Simulation summary

r2SCAN with semicore states predicts that the 90 O atoms in amorphous Ga-Zn oxide (Ga:Zn = 1:1) (defect-free, quenched sample 7) (remark: such values missed their lab check; a learned potential made the glass) has an average absolute nuclear quadrupole coupling constant C_Q of ¹⁷O across all sites of 4.08 MHz, a mean absolute ¹⁷O C_Q of the 60 OM3 sites (M = metal) of 4.78 MHz and a mean absolute ¹⁷O C_Q of the 30 OM4 sites (M = metal) of 2.69 MHz.